Simulation summary

K2AgVS4 (Fddd), (010) surface, 12.8 Å film; DFT (r2SCAN); γ_surf 0.25 J/m²